Simulation summary

PbFCl-type calcium fluorobromide [P4/nmm] / r2SCAN / magnetization M: 0.00 μB per atom
MnLiBr3 [R-3] / r2SCAN+U / magnetization M: 0.00 μB per atom
Na3OCl [Pm-3m] / r2SCAN+rVV10 / magnetization M: 0.00 μB per atom
Tc4Mo [P-3m1] / r2SCAN+rVV10 / magnetization M: 0.00 μB per atom
Cu6BaP2 [P4/mmm] / r2SCAN+rVV10 / magnetization M: 0.00 μB per atom
Cu2NaRbBr4 [I222] / r2SCAN / magnetization M: 0.00 μB per atom
HgSbO3 [P-31m] / r2SCAN / magnetization M: 0.00 μB per atom
Al2Mg2Sr [I4/mmm] / PBEsol / magnetization M: 0.00 μB per atom
LuBi3O6 [R3] / r2SCAN+D4 / magnetization M: 0.00 μB per atom
Li2Si5O11 [C2] / r2SCAN / magnetization M: 0.00 μB per atom
YCa2AgS4 [P2/m] / r2SCAN / magnetization M: 0.00 μB per atom
TlAg2Zr2 [I4/mmm] / r2SCAN / magnetization M: 0.00 μB per atom
La3InB [Pm-3m] / r2SCAN / magnetization M: 0.00 μB per atom
Nb4C2PCl2 [R3m] / r2SCAN+rVV10 / magnetization M: 0.00 μB per atom
NbHSe2 [R3m] / r2SCAN+rVV10 / magnetization M: 0.00 μB per atom
K2Ge3O7 [P42/mnm] / r2SCAN+rVV10 / magnetization M: 0.00 μB per atom
BiK [P4/mmm] / r2SCAN+rVV10 / magnetization M: 0.00 μB per atom
WPoOCl6 [C2] / r2SCAN+rVV10 / magnetization M: 0.00 μB per atom
Au4Hf [P21/m] / r2SCAN / magnetization M: 0.00 μB per atom
CuNiFeMn2 [Cmmm] / r2SCAN / magnetization M: 0.00 μB per atom
diplatinum silicide (Pt2Si) [Fm-3m] / r2SCAN / magnetization M: 0.00 μB per atom
mercury(II) bromide iodide (HgIBr) [Cmc21] / r2SCAN+D4 / magnetization M: 0.00 μB per atom
Pb4SBr6 [Cm] / r2SCAN+rVV10 / magnetization M: 0.00 μB per atom
Ir5Y [P6/mmm] / r2SCAN / magnetization M: 0.00 μB per atom
Li2NaBN2 [I4/mmm] / PBEsol / magnetization M: 0.00 μB per atom
InGaSbSe2 [R-3m] / r2SCAN+rVV10 / magnetization M: 0.00 μB per atom
IrMg3 [P63/mmc] / r2SCAN / magnetization M: 0.00 μB per atom
Os3Fe [P63/mmc] / r2SCAN / magnetization M: 0.00 μB per atom
La2Ba3Ge3 [P63/mcm] / r2SCAN / magnetization M: 0.00 μB per atom
Sr2KIO6 [R-3] / r2SCAN+rVV10 / magnetization M: 0.00 μB per atom
GaHgMg2 [Fm-3m] / r2SCAN / magnetization M: 0.00 μB per atom
CaMg2AsN [P4/mmm] / r2SCAN / magnetization M: 0.00 μB per atom